DFT results

Compound; Case; Theory; Remark; Result
amorphous Ga₂O₃; "Ga atom (neighbours O at 1.87, 1.92, 1.94 and 2.09 Å; H at 1.78 Å; nearest metal Ga at 2.91 Å; 1.78 Å from the defect) at an O vacancy holding one H (charge +1; as H on metal; the missing O was bonded to 3 Ga; nearest metals Ga at 1.8 Å, Ga at 2.2 Å, Ga at 2.3 Å, Ga at 3.1 Å and Ga at 3.6 Å)"; HSE06 ΔSCF on r²SCAN geometries; "not checked against measurements; a learned potential made the glass; without the cell's charged background, about 0.2 eV higher per unit of positive charge"; Ga 2p core-level shift (CLS) from the mean Ga binding energy in the pristine film 0.38 eV
Al(N(CH3)2)(iPr-amd) adsorbed on Al-terminated NiAl(100); iPr-amd: N,N'-diisopropylacetamidinate; rev-vdW-DF2; -; "change in work function due to adsorption of one adsorbate per 1.49 nm² -0.69 eV; ω_max of the adsorbate (harmonic) 3037 1/cm"
a-InGaO (In:Ga = 3:1); In atom (bonded to 5 O at 2.08 to 2.19 Å), defect-free, quenched sample 5; r²SCAN with semicore states; "such values missed their lab check, which had only other elements; a learned potential made the glass"; ¹¹⁵In C_Q 242 MHz
the gas-phase ligand exchange Ta(CH3O)5 + SiH2Cl2 → Ta(CH3O)4Cl + SiH2ClOCH3; -; PBE0-D3(BJ)//ωB97X-D3(BJ); not checked against measurements; enthalpy of the singlet transition state for step 2 of 2 relative to the separated reactants at 298 K -35.2 kJ/mol